DFT (r2SCAN) predicts that Ni3Sn-type InTi₃ has an imaginary part of the interband dielectric function at 3 eV of 15 and an imaginary part of the interband dielectric function at 5 eV of 7.0.

DFT (r2SCAN) predicts that AgCa₃Ir (#69) has an imaginary part of the interband dielectric function at 0.5 eV of 50, an imaginary part of the interband dielectric function at 0.75 eV of 34, an imaginary part of the interband dielectric function at 1 eV of 28, an imaginary part of the interband dielectric function at 1.25 eV of 28, an imaginary part of the interband dielectric function at 1.5 eV of 19 and an imaginary part of the interband dielectric function at 2 eV of 11.

DFT (r2SCAN) predicts that BaYbZn2Sn2 (P-3m1) has an imaginary part of the interband dielectric function at 3 eV of 12 and an imaginary part of the interband dielectric function at 5 eV of 6.2.

DFT (r2SCAN) predicts that CuGe₃Y₂ (#25) has an imaginary part of the interband dielectric function at 3 eV of 14 and an imaginary part of the interband dielectric function at 5 eV of 8.8.

DFT (r2SCAN) predicts that Al₂CHf₃Ni (#227) has an imaginary part of the interband dielectric function at 3 eV of 11 and an imaginary part of the interband dielectric function at 5 eV of 9.3.

DFT (r2SCAN) gives Bi₂Ca₆NO (#225) an imaginary part of the interband dielectric function at 3 eV of 8.5 and an imaginary part of the interband dielectric function at 5 eV of 7.9.

DFT (r2SCAN) gives CoInTi (#189) an imaginary part of the interband dielectric function at 0.5 eV of 26, an imaginary part of the interband dielectric function at 0.75 eV of 25, an imaginary part of the interband dielectric function at 1 eV of 28, an imaginary part of the interband dielectric function at 1.25 eV of 31, an imaginary part of the interband dielectric function at 1.5 eV of 37 and an imaginary part of the interband dielectric function at 2 eV of 30.

DFT (r2SCAN) gives Sr3O2F (Cmcm) an imaginary part of the interband dielectric function at 3 eV of 0.89 and an imaginary part of the interband dielectric function at 5 eV of 1.2.